Q: What does r2SCAN give for Y3CoNi2Al3 (space group P-62m, no. 189)?
A: The incompressibility is 99 GPa.

Task: estimate the G0W0 from r2SCAN result for LiSi2N3 (space group P31, no. 144).
Answer: computed min. direct gap (G0W0, incl. SOC) 7.44 eV and computed G₀W₀+SOC gap difference E_g(direct) − E_g(fundamental) 0.00 eV

Q: What does r2SCAN+rVV10 give for In (110) deposited on PbO (100), fit 2?
A: The shortest distance across the interface is 3.57 Å and the interface dipole Δ is 0.359 eV.

Task: estimate the r2SCAN+rVV10 result for Pt (110) deposited on SrTa2O6 (100) (remark: this method failed a lab check: work of separation).
Answer: interface separation energy 1.53 J/m2

Task: estimate the r2SCAN result for ScAlO3 (space group P63/mmc).
Answer: lattice mismatch strain on GaN(0001) (best symmetry-preserving match) 1.2 %, minimum matching area on GaN(0001) within 2% lattice mismatch 9 Å², ε_misfit for the best simple lattice match to GaN(0001) without symmetry breaking 1.2 % and epitaxial strain on GaN(0001) (best simple match) 1.2 %

Task: estimate the r2SCAN+rVV10 result for Ru (0001) deposited on BeTe (110) (remark: this method failed a lab check: work of separation).
Answer: interface separation energy 1.89 J/m2

Task: estimate the r2SCAN+rVV10 result for hexagonal GaN (10-10) deposited on CaTa4O11 (10-12).
Answer: shortest distance across the interface 1.93 Å

Q: What does r2SCAN+rVV10 with HSE06 band edges give for the MgO (100)/LaSeF (10-10) heterointerface?
A: The barrier height for holes going from MgO to LaSeF is -1.36 eV and the barrier height for electrons going from LaSeF to MgO is 2.89 eV.

Q: What does r2SCAN+rVV10 with HSE06 band edges give for tetragonal GeO2 (110) covered by Cu (110) (remark: this method failed a lab check: a barrier's change between two metals on one substrate)?
A: The n-type Schottky barrier height is 0.611 eV and the p-type Schottky barrier height is 3.14 eV.

Task: estimate the r2SCAN result for the (1 0 1) surface of AgTi2NbTe6 (space group C2/m, no. 12).
Answer: specific surface energy 0.2 J/m2

Q: What does r2SCAN+rVV10 give for Mo2N (001) deposited on SrSnO3 (010)?
A: The shortest distance across the interface is 2.15 Å and the interface dipole Δ is 0.0144 eV.

Task: estimate the HSE06 + SOC result for a GaSb0.3125P0.6875/AlP heterostructure (substrate: GaAs(110)).
Answer: barrier height for holes going from GaSb0.3125P0.6875 to AlP 1.09 eV and computed band gap E_g of AlP 2.05 eV

Task: estimate the r2SCAN+rVV10 with HSE06 band edges result for P3121 AlPO4(10-10) on Fd-3m C(110), fit 2.
Answer: barrier height for holes going from AlPO4 to C -3.27 eV

Task: estimate the r2SCAN+rVV10 result for monolayer antimonene contacted by Mg (0001).
Answer: unrelaxed separation energy per unit area 0.469 J/m2, interlayer distance 2.79 Å, work function Φ of the contact 3.93 eV and vacuum level with the sheet relative to that without it 0.232 eV

Q: What does r2SCAN give for the Pt/In2AsP (110) interface?
A: The interface energy is -0.839 J/m2.

Q: What does r2SCAN+rVV10 with HSE06 band edges give for the Li2O (111)/WSe2 (0001) heterointerface?
A: The barrier height for holes going from Li2O to WSe2 is -0.587 eV and the barrier height for electrons going from WSe2 to Li2O is 4.66 eV.